DFT results

When CsCaI2Br in Pmmm (+1% biaxial strain in the (001) plane) is calculated with RPBE, the strain-induced change in total energy is 0.777 meV atom⁻¹ and the ⟨σ_∥⟩ (tension positive) is 0.269 GPa.
We ran HSE06@PBE on Pb2ZrHfO6 in Pmm2 (-2% biaxial strain in the (001) plane) and found that its theoretical smallest valence-to-conduction band gap at the same k-point is 3.913 eV.